Simulation summary

When PtAsF (space group P3m1) is calculated with rev-vdW-DF2, the conduction-band effective mass is 0.75 m_0. When Al5InAs3P3 (space group P1) is calculated with GGA-PBE (remark: doubtful), the conduction-band effective mass is 0.32 m_0. We ran GGA-PBE on Y6TaNbO14 (space group C2/m) (remark: doubtful) and found that its conduction-band effective mass is 2.57 m_0. When Sc2Te3 (space group R-3m) is calculated with vdW-DF-cx (remark: doubtful: the gap is so narrow that the bands may be inverted), the conduction-band effective mass is 0.36 m_0.